DFT results

potassium calcium bromide (KCaBr3) in R-3 by r²SCAN => calculated minimum direct band gap 5.438 eV
Ta2RuNiSn2 in I-42d by GGA-PBEsol => calculated minimum direct band gap 0.604 eV
PbSnTe2, (11-20) film, roughly 9 Å in thickness, corresponding to a {110} face of the cubic parent by HISS => calculated minimum direct band gap 1.136 eV
Sn2SSe3 in R-3m by r²SCAN+D3(BJ) => calculated minimum direct band gap 0.751 eV
InBNP (010) surface in Cm, 4.5 Å thick film by GGA-PBEsol => calculated minimum direct band gap 0.363 eV
MgZn2Se3 in I-4m2, (100) surface, 8.1 Å film by vdW-DF3-opt1 => calculated minimum direct band gap 1.984 eV
Ga2AlBAs4 in R3m, (11-20) surface, 5.8 Å film by r²SCAN+D4 => calculated minimum direct band gap 0.418 eV
Rb2PdF3Cl (110) surface in Amm2, 8.9 Å thick film by vdW-DF3-opt1 => calculated minimum direct band gap 1.504 eV
SbGaTe3 in P21/m, sheet, 2L by HSEsol => calculated minimum direct band gap 0.855 eV
Ag2TeS2Se in Cmc21 by HISS => calculated minimum direct band gap 2.713 eV
ordered CdS0.8Se0.2 (11-20) surface in R-3m, 7.7 Å thick film by HSE => calculated minimum direct band gap 1.089 eV
Au5BiS4 in P-1 by HSE => calculated minimum direct band gap 0.924 eV